First-principles data

HSE06 predicts that PbSnSe2 (space group P-1) has a calculated gap between filled and empty levels of 0.179 eV.
vdW-DF2 gives a Sr dopant on a Ba site (SrBa) (3-fold site) in Ba4O3 (space group R-3m) (1/16 substitution) a density of states within about 0.4 eV of the Fermi level of 0.479 states/eV per atom.
mBEEF gives FeCr2Se4 (space group C2/m) a density of states within about 0.2 eV of the Fermi level of 0.272 states/eV per atom, a spin polarisation near the Fermi level of 81.67 % and a largest spin moment on one atom of 3.163 μB. When it is measured, the ordered moment is 3.4 μB (monoclinic, for Fe, neutron diffraction).
r2SCAN predicts that a vanadium dopant on a Ti site in Ti2Rh (space group I4/mmm) (1/18 substitution) has a density of states within about 0.4 eV of the Fermi level of 0.552 states/eV per atom.
PBEsol+SOC gives an ultrathin sheet of WSeTe a work function of 4.62 eV.
MACE-MPA-0 (machine-learned potential) predicts that the Sc4Pt2AuAg(11-20) surface (space group R-3m) (7.0 Å thin film) has a surface energy of 0.99 J/m2.
r2SCAN+SOC gives Pb substituting for Si (3-fold site) in Sc2FeSi2 (space group C2/m) (1 in 12) a substitution energy of 2.62 eV.
r2SCAN gives the HfZr3N2(010) surface (space group Amm2) (3.8 Å thin film) a density of states within about 0.2 eV of the Fermi level of 0.825 states/eV per atom.
HSE06 predicts that the W5Ag3(100) surface (space group Immm) (6.7 Å thin film) (remark: doubtful: it includes the strain energy of another functional's geometry) has a surface energy of 1.83 J/m2.
r2SCAN+D3(BJ) gives a neutral F interstitial (F(i)) in low-cristobalite beryllium fluoride (periodic cell with 48 atoms) a calculated widest gap near the Fermi level of 8.170 eV and a calculated gap between filled and empty levels of 0.208 eV.
r2SCAN+D3(BJ)-ATM predicts that the (100) surface of TiS (space group I41md) (11.2 Å film) (remark: doubtful: the gap is so narrow that the bands may be crossed or inverted) has a calculated smallest direct gap of 0.142 eV.
optB88-vdW predicts that the Sc4FeTe(010) surface (space group C2/c) (12.1 Å thin film) has a work function of 2.52 eV.